FeLaO4Ra [I4mm] was studied in r2SCAN+U shifted to the HSE06 gap, where its direct absorption onset at α = 1 μm⁻¹ equals 3.71 eV, its calculated E_onset − E_g equals 0.13 eV, its direct absorption onset at α = 10 μm⁻¹ equals 4.09 eV, its direct absorption coefficient at 589 nm equals 0.00 per μm and its photovoltaic efficiency limit of a 0.5 μm film from direct optical transitions equals 0.6 %.

Within r²SCAN, SrPd2Ga5 [Immm] (remark: metallic, and in good metals electrons carry most of the heat) is found to have an electronic thermal conductivity from the Wiedemann–Franz law at 300 K of 31 W/m·K, a Pugh ratio (K/G) of 2.11, a speed of sound (longitudinal) of 4.24 km s⁻¹, a transverse sound velocity of 2.28 km s⁻¹, a mean sound velocity v_m of 2.55 km s⁻¹, a characteristic Debye temperature Θ of 286 K and a κ_ph,min of 0.69 W/m·K.

MgN2Ti [I4_1/amd] was studied in r²SCAN, where its rate of change of the band gap with pressure equals -5.8 meV/GPa, its calculated ∂E_g/∂(ln V) equals 1.28 eV, its calculated volume deformation potential of the minimum direct band gap equals 1.28 eV and its bulk modulus (K) equals 221 GPa.

Within r2SCAN+rVV10, Br4GeTl2 [C2/m] is found to have a calculated energy band gap of 1.8 eV.

Within r²SCAN, Ba5Hg [C2/m] is found to have a product of resistivity and electron mean free path along the least favourable axis of 78.0 ×10⁻¹⁶ Ω m².

Within r²SCAN, Al5Ba2Cu3 [Ibam] is found to have a ħω_p of 3.56 eV, a Fermi velocity v_F (rms) of 4.31 ×10⁵ m/s, a ρ_0λ product of 18.1 ×10⁻¹⁶ Ω m², a minimum plasma energy ħω_p of 2.99 eV, a plasma frequency along the direction where it is highest of 3.85 eV and a ρ × λ (best axis) of 15.9 ×10⁻¹⁶ Ω m².

La2Zn2Sn [Cmmm] was studied in r²SCAN, where its spectral width of the indefinite-permittivity range equals 0.00 eV and its mean imaginary part of the interband dielectric function from 800 to 2500 nm equals 34.

Au4HfPd [C2/m] was studied in r²SCAN, where its cell volume per atom equals 17 Å³/atom.

As2CrMo [Imm2] was studied in r²SCAN, where its Cr NQCC (absolute value) equals 4.05 MHz and its highest Cr NQR frequency equals 2.24 MHz.

Li2NiO7P2 [P2_1] was studied in r2SCAN+U, where its Ni 3d PDOS per atom integrated over occupied states equals 8.2, its centroid of the occupied Ni 3d PDOS (E_VBM = 0) equals -2.08 eV, its P 3p PDOS per atom integrated over occupied states equals 1.1, its centroid of the occupied P 3p PDOS (E_VBM = 0) equals -5.42 eV, its O 2p PDOS per atom integrated over occupied states equals 5.1 and its centroid of the occupied O 2p PDOS (E_VBM = 0) equals -3.05 eV.

RbNa2NpO5 [Immm] was studied in r²SCAN, where its NN Np–O separation equals 1.93 Å, its NN Na–O separation equals 2.31 Å and its NN Rb–O separation equals 3.05 Å.

Within r²SCAN, holmium orthovanadate (HoVO4) [I4_1/a] is found to have a m* of holes parallel to the (001) plane of 2.2 m0 and a hole effective mass along [001] of 10 m0.

Al3NiSc3Sn2 [P-62m] was studied in r²SCAN, where its V_zz at the Sc nucleus equals 0.27 ×10²¹ V/m², its EFG asymmetry (Sc) equals 0.89, its Sc NQCC (absolute value) equals 1.44 MHz, its highest Sc NQR frequency equals 0.283 MHz, its V_zz at the Ni nucleus equals 0.20 ×10²¹ V/m² and its EFG asymmetry (Ni) equals 0.00.

Within r²SCAN, Au2Cu2In [C2/m] is found to have a mean Bader charge on copper atoms of 0.19 e, a mean Bader charge on gold atoms of -0.56 e and a mean Bader charge on indium atoms of 0.74 e.

Within r²SCAN, Ag4Al9Sc11 [Cmmm] is found to have a ħω_p of 2.42 eV, a Fermi velocity v_F (rms) of 2.75 ×10⁵ m/s, a ρ_0λ product of 25.7 ×10⁻¹⁶ Ω m², a minimum plasma energy ħω_p of 1.77 eV, a plasma frequency along the direction where it is highest of 3.32 eV and a ρ × λ (best axis) of 14.9 ×10⁻¹⁶ Ω m².

Within r²SCAN, NO2SiY [Cmcm] is found to have a m_e* along a of 0.48 m0, an electron mass parallel to the b-axis of 0.52 m0 and a c-axis electron effective mass of 0.59 m0.

Within r²SCAN, WMoO6 [P21/c] is found to have an elastic stiffness constant C11 of 133 GPa, an elastic stiffness constant C12 of 5.9 GPa, an elastic stiffness constant C13 of -67.7 GPa, an elastic stiffness constant C22 of 139 GPa, an elastic stiffness constant C23 of 31.1 GPa and an elastic stiffness constant C33 of 239 GPa.

Within r²SCAN, Fe6Ga [R-3m] is found to have a lightness in the CIE L*a*b* color space of 78, an a* coordinate in CIELAB color space of 1, a yellowness (b*) of 4 and a C* of 4.

Y3NbCo8 [R3m] was studied in r²SCAN, where its cell volume per atom equals 15 Å³/atom.

Within r²SCAN, Cr4GeInN2 [P-6m2] is found to have a λ_dip (reflectance) of 400 nm and a reflectance at the dip of 47 %.

Within r²SCAN, BaCuPuS3 [Cmcm] is found to have a net magnetization of 0.40 T.

Within r²SCAN, BIn2Pd2Pt4 [I4/mmm] is found to have a D(E_F) of 0.28 per eV per atom.

Within r²SCAN, HfPt9Sn2 [P4/mmm] is found to have an average Bader volume per Hf atom of 11.2 Å³, an average Bader volume per Pt atom of 17.4 Å³ and an average Bader volume per Sn atom of 13.7 Å³.

C10H8Cl4N2Zn [P-1] was studied in r2SCAN+rVV10, where its N 2p PDOS per atom integrated over occupied states equals 3.6, its centroid of the occupied N 2p PDOS (E_VBM = 0) equals -4.35 eV, its H 1s PDOS per atom integrated over occupied states equals 0.7, its centroid of the occupied H 1s PDOS (E_VBM = 0) equals -5.62 eV, its Zn 3d PDOS per atom integrated over occupied states equals 10 and its centroid of the occupied Zn 3d PDOS (E_VBM = 0) equals -4.54 eV.